First-principles data

When the O atom (of those within 4 Å) whose 1s level changes most at an O vacancy (charge +2) in amorphous indium zinc oxide with an atomic In:Zn ratio of 1:1 is calculated with LAK ΔSCF on r2SCAN geometries (remark: not checked against measurements; a learned potential made the glass; some sites aren't minima in HSE06; some sites include a lasting rearrangement of the glass), the dispersion (1 s.d.) of oxygen 1s core-level shifts among 32 sites is 0.40 eV.